Simulation summary

titanium replacing ruthenium at a Σ9 (221)/[1-10] symmetrical tilt grain boundary in RuAl with the CsCl structure, areal solute density 1.25 atoms/nm² by GGA-PBEsol (remark: not checked against measurements) → energy of segregation from the same kind of site in bulk RuAl to the most stable site (negative if bound) -0.96 eV